Zr2FeSi2 [C2/m], -1.5% uniaxial strain along [001], other dimensions held by DFT-r2SCAN -> density of states within about 0.2 eV of the Fermi energy 0.468 states/eV per atom, strain-induced change in total energy 3.403 meV/atom, tension-positive uniaxial stress -4.722 GPa